formula & space group & system & theory & remark & average electron effective mass [m_0] & experiment \\
\hline
CdS & P63mc & on the lattice of CdSe & r²SCAN & - & 0.14 & unstrained CdS (P63mc): electron mass 0.2 m_e (at Γ) \\
ordered In$_{0.25}$Al$_{0.75}$P & P$\bar{4}$m2 & lattice fixed to that of InGa$_{3}$P$_{4}$ & GGA-PBEsol & - & 0.32 & - \\
hexagonal trisodium antimonide & P6$_{3}$/mmc & (0001) biaxial strain, ε = -2% & r²SCAN & - & 0.13 & - \\
Ga$_{2}$InN$_{3}$ & P3m1 & - & LDA & - & 0.10 & - \\
zinc-blende Si$_{0.5}$Ge$_{0.5}$ & - & (001) biaxial strain, ε = +1% & BLYP & doubtful & 0.03 & - \\
ordered Sc$_{0.5}$Ga$_{0.5}$N & R3m & - & rSCAN & - & 0.23 & - \\
normal spinel magnesium orthostannate & - & - & GGA-PBE & - & 0.24 & - \\
As$_{2}$Sr$_{2}$Zn & I4/mmm & - & r²SCAN & doubtful & 0.46 & - \\
CaF2 & Fm-3m & - & GLLB-SC & - & 0.62 & - \\
AlAs$_{3}$Ga$_{2}$ & I$\bar{4}$m2 & +2.25% uniaxial deformation along [100] & r²SCAN & - & 0.08 & - \\
antifluorite dirubidium sulfide & Fm$\bar{3}$m & +2.25% uniaxial deformation along [001], cell otherwise fixed & PW91 & - & 0.35 & - \\
wurtzite BeTe & P63mc & - & GLLB-SC & - & 0.35 & - \\
AlBP$_{2}$ & P$\bar{4}$m2 & under 5 GPa & r²SCAN & - & 0.44 & - \\
KTaO3 & Pm-3m & at 20 GPa & LDA & - & 0.36 & KTaO3 (perovskite, Pm-3m) at ambient pressure: electron mass 0.8 m_e (density-of-states, Seebeck coefficient) \\
AlInN$_{3}$Sc & P3m1 & - & GGA-PBEsol & - & 0.52 & - \\
B1 barium monosulfide & - & (111) biaxial strain, ε = -0.75% & GGA-PBE & - & 0.42 & - \\